When Cs2Zn10P3I13 in Cm is calculated with r²SCAN+rVV10, the ΔE_f is -0.7 eV per atom.
We ran r²SCAN+rVV10 on orthorhombic SiP2 in Pnma and found that its ΔE_f is -0.2 eV per atom.
When Ti4NiH5 in #44 is calculated with PBEsol, the ΔE_f is -0.5 eV per atom.
We ran r2SCAN on CuIn5Se8 in #216 and found that its ΔE_f is -0.6 eV per atom.
We ran r2SCAN on LiNbSi2O7·3H2O in #1 and found that its ΔE_f is -2.0 eV per atom.
When NaNbTe2 in #187 is calculated with r²SCAN+rVV10, the ΔE_f is -0.7 eV per atom.
When LiTbW2O8 in #3 is calculated with r2SCAN, the ΔE_f is -2.7 eV per atom.
We ran r2SCAN on Mo2CH in P63/mmc and found that its ΔE_f is -0.1 eV per atom.